DFT results

compound, symmetry, case, method, remark, result
CaRu4Y5 (101), "P4/mmm, no. 123", slab thickness = 10.0 Å, DFT (r2SCAN), -, average nearest-neighbor distance ⟨dNN⟩ 2.802 Å; film thickness (nucleus to nucleus) 9.104 Å; smallest interatomic separation 2.422 Å
CsF4Fe, "P4/nmm, no. 129", "substitutional Ra impurity at the Cs site (site 2 of 2), site fraction 1/4", GAM, not the ground state, total spin magnetic moment of the cell 19 Bohr magnetons; maximum spin magnetic moment on a single atom 4.104 Bohr magnetons
Ru3PtAl4, R-3m, "(11-20) surface, 8.4 Å film", r2SCAN+SOC, -, electron work function 4.76 eV
K2MoO3S, "C2/m, no. 12", "neutral S vacancy, 28-atom supercell, referenced to the pure elements", r2SCAN+D3(BJ)-ATM, -, formation enthalpy 3.47 eV
CdO6Zn5, "C222, no. 21", "neutral O vacancy (next to 1 Cd and 3 Zn), 24-atom supercell, referenced to the pure elements", DFT-LDA, doubtful: it includes the strain energy of another functional's geometry, formation enthalpy 4.17 eV
CuRh2Zr, "Fm-3m, no. 225", "neutral Zr vacancy, 32-atom supercell, referenced to the pure elements", optB86b-vdW, doubtful: it includes the strain energy of another functional's geometry, formation enthalpy 4.35 eV
Ca4MgSn3, "C2/c, no. 15", "neutral antisite Ca on the Sn sublattice (next to 8 Ca and 2 Sn), 32-atom supercell, referenced to the pure elements", DFT (PBEsol), doubtful, formation enthalpy 1.59 eV
SrCuO2, Cmcm, "Mg substituting for Cu, 1 in 8", DFT (PBEsol), -, DOS within ~0.4 eV of EF 0.211 states/eV per atom
copper molybdate-III (001), -, slab thickness = 11.6 Å, DFT (PBEsol), not the ground state, electron work function 6.43 eV
CaHf2Ir2 (100), "I4/mmm, no. 139", slab thickness = 8.8 Å, DFT (r2SCAN), -, DOS within ~0.2 eV of EF 0.792 states/eV per atom
Hf2Zr2Al3, Cmmm, -, hybrid DFT (HSE06), -, DOS within ~0.4 eV of EF 0.390 states/eV per atom
Hf6In2S, Fm-3m, "Zn substituting for In, 1 in 8", r2SCAN+SOC, -, substitutional energy 1.01 eV
CoFe2Pd9, "P4/mmm, no. 123", "substitutional Pt impurity at the Pd site (site 1 of 4), site fraction 1/36", DFT (PBEsol), -, substitutional energy -0.18 eV
HgSeSn2Te2, "C2, no. 5", -, HSE03, -, average volume per atom 29.4 Å^3/atom
Hg5SeTe4, Cm, -, SevenNet-0+D3(BJ) (machine-learned potential), without LO-TO splitting, highest-frequency Γ mode without LO–TO splitting 155 cm⁻¹
PdTa5W4 (101), "P4/mmm, no. 123", slab thickness = 12.7 Å, PET-MAD-S 1.6 (machine-learned potential), -, surface formation energy 3.29 J m-2
PS3Zn, "R-3, no. 148", "2D sheet, 4 layers thick", HSE06+D3, -, cleavage energy 0.23 J m-2
CaCu3S3, "R-3, no. 148", "substitutional Pb impurity at the Ca site, site fraction 1/4", r2SCAN+SOC, -, DOS within ~0.4 eV of EF 0.600 states/eV per atom
Ag6Li3Zn5, "Amm2, no. 38", -, DFT (PBEsol), doubtful: it relaxed to a cell whose proportions differ from the given one's by over 8%, average volume per atom 14.8 Å^3/atom
PS2SeZn, -, "neutral antisite Se on the P sublattice in a sheet, simulation box of 30 atoms", HLE16, "doubtful: the cell, or its vacuum, may be too small for this result", calculated maximum bandgap in the neighbourhood of the Fermi energy 0.307 eV; calculated highest occupied to lowest unoccupied eigenvalue gap 0.000 eV
Al2Co3Mo (110), "P4/mmm, no. 123", slab thickness = 5.8 Å, EAM (force field), -, surface formation energy 1.65 J m-2
AuCu5, -, "(10-10) surface slab, thickness ≈ 12 Å, indexed as {11-20} in the underlying hexagonal cell", DFT (PBEsol), -, electron work function 4.50 eV
AsAu2PSr2 (11-20), "P-6m2, no. 187", slab thickness = 11.0 Å, optB88-vdW, doubtful: it includes the strain energy of another functional's geometry, surface formation energy 0.93 J m-2
PtBi2, Pnnm, "(100) surface, 11.2 Å film", DFT (PBEsol), -, DOS within ~0.2 eV of EF 0.410 states/eV per atom
Ni2Si6Ti (10-10), "P-3m1, no. 164", slab thickness = 12.8 Å, hybrid DFT (HSE06), doubtful: it includes the strain energy of another functional's geometry, surface formation energy 1.49 J m-2
As2Ga2InSb, "I-4m2, no. 119", "substitutional Mg impurity at the Ga site, site fraction 1/10", r2SCAN+D3(BJ), doubtful, total spin magnetic moment of the cell 0.250 Bohr magnetons; maximum spin magnetic moment on a single atom 0.032 Bohr magnetons
Al2Cu2GaNiSc2Zr, "Amm2, no. 38", -, DFT (r2SCAN), -, heat of formation -0.57 eV per atom
RhSc3 (010), "Pnma, no. 62", slab thickness = 4.2 Å, HSE12s, doubtful: it includes the strain energy of another functional's geometry, surface formation energy 1.31 J m-2
AgMgRbTe2, -, "(100) surface slab, ca. 9 Å thick", GAM, -, calculated Eg (direct) 1.116 eV
strontium nickelate (10-10), "P63mc, no. 186", slab thickness = 18.5 Å, DFT (PBEsol), -, calculated band gap 1.06 eV
AlHO5Te, "C2/c, no. 15", -, DFT (r2SCAN), -, a-axis length 7.571 Å; unit-cell edge length b 7.612 Å; length of lattice vector c 7.350 Å; D_calc 4.249 g/cm3; average nearest-neighbor distance ⟨dNN⟩ 1.611 Å; β angle of the conventional unit cell 119.6 deg
Sr2Ir3O8, C2/m, -, DFT (PBEsol), -, DOS within ~0.4 eV of EF 0.479 states/eV per atom; DOS spin polarization near EF -2.22 %; maximum spin magnetic moment on a single atom 0.182 Bohr magnetons